We ran rev-vdW-DF2 on the CCHCO/Mo(110) adsorption system and found that its net Bader charge on the adsorbate is -1.86 e, its work function change on adsorption (one adsorbate per 1.12 nm²) is 0.01 eV and its highest harmonic wavenumber of the adsorbate is 3002 cm-1. We ran r2SCAN+rVV10 on XeF2 over a complete fcc-hollow H adlayer on Ru(0001) (molecular adsorption, coverage 0.99 nm⁻²) (remark: at best metastable, as a reacted form is lower in r2SCAN+rVV10) and found that its net Bader charge on the adsorbate is -0.03 e and its work function change on adsorption is -0.03 eV.